Q: What does r²SCAN give for Cs2HgSnTe4 (I-42m)?
A: The formation energy is -0.7 eV/atom.

Task: estimate the r²SCAN result for K3CoS3 (potassium cobalt sulfide) (C2/m).
Answer: formation energy -1.1 eV/atom

Task: estimate the PBE result for L12 MnPt3 (Pm-3m).
Answer: formation energy -0.3 eV/atom

Q: What does PBEsol give for PbHgF6 (P21/m)?
A: The formation energy is -1.7 eV/atom.

Q: What does r²SCAN give for Sc2Pt3Si2 (Pbam)?
A: The formation energy is -1.3 eV/atom.

Task: estimate the r2SCAN+rVV10 result for Cs2P3 (cesium phosphide) (Fmmm).
Answer: formation energy -0.6 eV/atom

Task: estimate the r2SCAN+U+rVV10 result for Tl3MoCl5 (P21/m).
Answer: formation energy -1.1 eV/atom

Q: What does r²SCAN give for Na3CoO3 (sodium cobalt oxide) (P-1)?
A: The formation energy is -1.5 eV/atom.

Task: estimate the PBE0 result for MnPd2F6 (manganese palladium fluoride) (P-31m).
Answer: formation energy -1.9 eV/atom

Q: What does PBE give for BaHgTe (F-43m)?
A: The formation energy is -1.0 eV/atom.

Task: estimate the HSE06 result for Na2C3O7 (C2).
Answer: formation energy -1.5 eV/atom

Q: What does r2SCAN+D4 give for BiAg2TeI3 (Amm2)?
A: The formation energy is -0.3 eV/atom.

Task: estimate the r2SCAN+rVV10 result for Th3Ca3Sb2Se6 (R3).
Answer: formation energy -1.8 eV/atom

Q: What does PBE give for RbAlF4 (rubidium aluminum fluoride) (I41/a)?
A: The formation energy is -3.3 eV/atom.

Task: estimate the r²SCAN result for TaNb3O6 (R-3).
Answer: formation energy -2.6 eV/atom

Q: What does r²SCAN give for AlB3O6 (P1)?
A: The formation energy is -2.7 eV/atom.

Task: estimate the HSEsol result for NbS4 (niobium sulfide) (C2/c).
Answer: formation energy -0.8 eV/atom

Task: estimate the r²SCAN result for intermetallic Sc3NiPt2Al3 (P-62m).
Answer: formation energy -1.0 eV/atom

Q: What does r2SCANh give for LiTlO2 (lithium thallium oxide) (I41/amd)?
A: The formation energy is -1.2 eV/atom.

Task: estimate the r2SCAN+U result for K2BaMnV2O8 (P-3m1).
Answer: formation energy -2.6 eV/atom

Q: What does r2SCAN+rVV10 give for CaCl2 (calcium chloride) (Fm-3m)?
A: The formation energy is -2.8 eV/atom.
As measured, CaCl2 (hydrophilite, Pnnm) has a formation enthalpy of -795.8 kJ/mol (298.15 K).

Task: estimate the r²SCAN result for intermetallic ScAg3 (Pm-3m).
Answer: formation energy -0.1 eV/atom

Task: estimate the r²SCAN result for KAuHfTe3 (Cmcm).
Answer: formation energy -0.8 eV/atom

Q: What does r²SCAN give for Ba3SrCuO5 (barium strontium copper oxide) (Imm2)?
A: The formation energy is -2.4 eV/atom.